Computed values

r2SCAN+rVV10 run on Ibam Ba2ZnAs2(010)/Fm-3m ZrO2(111) finished: work of separation per unit area = 0.755 J m⁻², shortest interatomic distance across the interface = 2.73 Å, interface dipole = -1.75 eV
r2SCAN with HSE06 band edges run on TaC/BAs(001) stack (remark: this method failed a lab check: a barrier's change between two contacts on one III–V crystal; this method failed a lab check: a barrier's change between two nitrides or other such compounds on Si or Ge) finished: electron Schottky barrier = 1.20 eV, hole Schottky barrier = 0.565 eV
r2SCAN+rVV10 run on P4/nmm WO3(001)/P-3m1 BaMg2As2(0001) finished: work of separation per unit area = 0.855 J m⁻², shortest interatomic distance across the interface = 1.86 Å, interface dipole = 1.93 eV
r2SCAN+rVV10 run on orthorhombic CdBaO2 (Pnma) finished: magnetic moment = 0.00 μB/atom